Calculated properties

Within optB86b-vdW, the GaSe monolayer supported on a polar α-In<sub>2</sub>Se<sub>3</sub>-like Al<sub>2</sub>Se<sub>3</sub> monolayer (1×1 on 1×1 supercell, polar layer strained to match, polarization pointing away from GaSe, which sits on the sixfold-coordinated side) (remark: not checked against measurements) is found to have an electrostatic potential step (vacuum above minus below) of -1.742 V.

the ZrSe<sub>2</sub> monolayer supported on a polar α-In<sub>2</sub>Se<sub>3</sub>-like Ga<sub>2</sub>Se<sub>3</sub> monolayer (1×1/1×1 interface, polar sheet strained to commensurability, its P toward ZrSe<sub>2</sub>, contact on its CN = 4 side) was studied in optB86b-vdW (remark: not checked against measurements; rough, as the gap is nearly or fully closed), where its electrostatic potential step (vacuum above minus below) equals 0.730 V.